1. a-InGaZnO$_{4}$, Zn atom (bonded to 4 O at 1.91 to 2.03 Å), defect-free, quenched sample 6: LAK on r2SCAN geometries (remark: such values missed their lab check; a learned potential made the glass) ⁶⁷Zn NQCC (C_Q) 20.9 MHz